Computed values

## LiLuSTe (P3m1)
LDA (VWN) results
electron effective mass: 0.70 m₀